Calculated properties

RbMnNpO6 (space group P312); HSE06; computed bandgap energy 2.89 eV
ScTi3Sn2N2 (space group P3m1); r²SCAN (remark: metallic, and in good metals electrons carry most of the heat); bulk/shear modulus ratio 1.63; longitudinal wave velocity 6.32 km/s; transverse elastic wave velocity vt 3.67 km/s; average sound velocity 4.07 km/s; Debye temp. 492 K; minimum phonon thermal conductivity 1.2 W/m-K